HSE06 run on trigonal CdHg₂STe₂ [P3m1], (112̄0) face, thickness t = 9.1 Å finished: calculated energy band gap = 1.56 eV
PBEsol run on WO₂, (110) surface slab, around 10 Å in thickness finished: calculated energy band gap = 0.00 eV
HSE06@PBE run on normal spinel MgGa₂O₄ finished: calculated energy band gap = 4.70 eV
PBEsol run on orthorhombic W₂Re [Fmmm], (001) face, thickness t = 19.8 Å finished: calculated energy band gap = 0.00 eV
r2SCAN run on orthorhombic GeSc₂Se₂Te₂ [Imm2], (100) face, thickness t = 8.6 Å finished: calculated energy band gap = 0.69 eV
HSE06 run on In2TeSe [R3m] finished: calculated energy band gap = 0.62 eV
LAK run on orthorhombic Cd₃SeTe₂ [Imm2], (010) face, thickness t = 6.7 Å finished: calculated energy band gap = 1.86 eV
HSEsol run on tetragonal HfTiO₄ [I4̄m2], (100) face, thickness t = 3.9 Å finished: calculated energy band gap = 5.35 eV [experiment: HfTiO4 (orthorhombic, Pbcn): optical gap 3.42 eV (film, annealed, indirect allowed transition, XPS Hf:Ti 0.38:0.62, optical absorption)]
HSE06 run on corundum-type In₂O₃, (0001) face, thickness t = 9.7 Å finished: calculated energy band gap = 2.85 eV [experiment: bulk In2O3 (corundum (α), R-3c): optical gap 3.7 eV]
GLLB-SC run on monoclinic WMo₂S₆ [Cm] finished: calculated energy band gap = 1.25 eV
LDA run on SnSb, (100) surface slab, t ≈ 9 Å, outermost Sn atoms replaced with Al finished: calculated energy band gap = 0.00 eV
PBEsol run on AlB2 [P6/mmm], (11-20) surface, 7.5 Å film finished: calculated energy band gap = 0.00 eV